Computed values

zinc blende BeSe (F-43m) / AFQMC on the volume (with the RPA's size correction and r²SCAN+rVV10's curve) / AFQMC equilibrium volume: 16.95 Å³/atom / bulk modulus K calculated with AFQMC: 82 GPa [measured: bulk modulus = 92 GPa (zincblende)]